* neutral Cu atom interacting with a neutral Pd atom in vacuum, lowest state found, V(r)/(Z_1Z_2e²/4πε_0r): scalar-relativistic r²SCAN (remark: not checked against measurements) screening function χ at an internuclear separation of 1.3 Å 0.00215, screening function χ at an internuclear separation of 1.4 Å 0.00139, screening function χ at an internuclear separation of 1.5 Å 0.000849, screening function χ at an internuclear separation of 1.6 Å 0.000477, screening function χ at an internuclear separation of 1.8 Å 4.6e-05, screening function χ at an internuclear separation of 2 Å -0.000147
* threefold-coordinated N with a dangling bond (bonded to three Ga) near SiO2/GaN interfaces on polar GaN faces, 1.1 Å deep in GaN, interface 2, N-face (000-1) GaN/SiO2: HSE06 (remark: one site in one model; one charge is only metastable; this method failed its lab check on Si and SiC) thermodynamic charge-state transition energy (+1/0) from the valence band top of GaN -0.05 eV
* CH3C on the mixed nickel/silicon-terminated NiSi (111) surface: rev-vdW-DF2 minimum adsorbate–surface C–Si distance 1.98 Å, carbon–carbon bond length in the adsorbate 1.53 Å, length of the C–H bond in the adsorbed state 1.10 Å
* HfCp2Cl2 adsorbed on α-cristobalite SiO2(101) with 2.4 OSiMe3 and 2.4 OH per nm², coverage 0.61 per nm², intact: RPBE-D3//r²SCAN+rVV10 (remark: not checked against measurements; distant slab atoms move, so it may depend on the cell's size; one of several forms of this termination) ΔE_ads (negative means binding) -0.51 eV
* a-In-Ga-Zn-O (In:Ga:Zn = 2:3:1) containing an H_i defect, EF = E_CBM, μ = ½E(H2): HSE06 (relaxed in HSE06) (remark: a learned potential made the glass; not checked against measurements) standard deviation of the site-dependent formation energy for the charge state q = +1 0.24 eV, RMS deviation of the formation energy from its site average (q = -1, q = -1 limited to hydride configurations) 0.35 eV
* wurtzite GaN (space group P63mc), interstitial Fe, charge +3, spin 5/2, about C3v symmetry, nucleus: Fe with 3 N at 1.94 Å and 6 Ga at 2.43 to 2.54 Å, part of the defect and with the most spin: DD-PBE0 on HSE06 geometries (remark: transition-metal guests' couplings missed their lab check; the orbital term is left out, and may be large) A_iso(⁵⁷Fe) -13.1 MHz, iron-57 axial hyperfine constant (A∥ − A_iso)/2 -0.49 MHz
* hydroxylated α-Al2O3 (0001) facet with bridge-bonded OH at a surface concentration of 15.3/nm², C atom (bonded to H, O and 2 C) of intact adsorbed AlMe2(OiPr), adsorbate coverage of 0.73 per nm²: r²SCAN ΔSCF on r²SCAN+rVV10 geometries (remark: its lab check passed, but had no case like this) C 1s core ionization energy (relative to the vacuum level of the surface with no adsorbate, calibrated using one experimental peak) 290.53 eV
* non-crystalline In–Ga–Zn oxide with [In]:[Ga]:[Zn] = 2:1:2, O atom (bonded to 3 In; 2.96 Å from the defect) at an O vacancy holding two H (charge +2; as one H on metal and a hydroxyl; the missing O was bonded to 3 In and 1 Ga; nearest metals Ga at 1.8 Å, In at 2.3 Å, In at 2.5 Å, In at 2.5 Å and Ga at 3.6 Å): r²SCAN (remark: not checked against measurements; a learned potential made the glass; without the cell's charged background, about 0.2 eV higher per unit of positive charge; with the core hole its sign may differ) O 1s XPS binding energy shift (initial-state approximation) referenced to the mean of all O sites in the defect-free film -0.15 eV, O 1s binding energy shift without final-state effects, relative to the same atom in the absence of the defect 0.32 eV
* gas-phase reaction SiCl3N(CH3)2 → CH3NCH2 + SiHCl3: r²SCAN+rVV10//PBE0-D3(BJ) (remark: not checked against measurements) ΔH_298K of reaction 172.5 kJ/mol
* low-density amorphous InGaZnO4 (4.75 g/cm³), O atom (of those within 4 Å) whose 1s level changes most at interstitial H (charge -1): HSE06 ΔSCF on r²SCAN geometries (remark: not checked against measurements; a learned potential made the glass; without the cell's charged background, about 0.2 eV higher per unit of positive charge; some sites aren't minima in HSE06; some sites include a lasting rearrangement of the glass; most sites probably have a lower form) mean shift in O 1s core-electron binding energy (ΔCEBE) across 32 sites, measured from the oxygen average in the defect-free film -0.45 eV, O 1s core-level shift (CLS) from the mean O 1s BE of the defect-free film, minimum across 32 sites -1.35 eV, ΔBE(O 1s) relative to the O mean in the defect-free film (max of 32 sites) 0.71 eV, ΔBE(O 1s) vs. the defect-free film's O mean, avg. of the 3 sites bonded to 2 Ga + 1 Zn 0.06 eV, ΔBE(O 1s) vs. the defect-free film's O mean, avg. of the 3 sites bonded to 2 In + 1 Ga -0.53 eV, ΔBE(O 1s) vs. the defect-free film's O mean, avg. of the 3 sites bonded to 2 In + 2 Ga 0.18 eV
* clean copper (111) surface, reaction SiMe2(nOct)(NMe2) → C12H28NSi* + H* (by C-H scission; SiMe2(nOct)(NMe2) = (dimethylamino)dimethyl(octyl)silane), 1.48 nm² supercell: r²SCAN+rVV10 (remark: not checked against measurements) reaction energy from the separated reactants to the adsorbed products, with the surface annealed -1.59 eV
* non-crystalline In–Ga–Zn oxide with [In]:[Ga]:[Zn] = 1:1:4, Zn atom (bonded to 4 O at 1.88 to 1.99 Å), non-defective cell, melt-quench realization 4: r²SCAN (remark: such values missed their lab check; a learned potential made the glass) ⁶⁷Zn quadrupole coupling constant (C_Q) 14.1 MHz, asymmetry ηQ of the quadrupole coupling tensor 0.52